Computed values

* Hg5SeTe4 (space group I4/mmm): HSE06 calculated Eg 0.0 eV
* nickel(II) oxide, 2D form, in-plane uniaxial ε = +2.4%, ⊥ shortest lattice translation: PBE+U net magnetization 1.0 μ_B/atom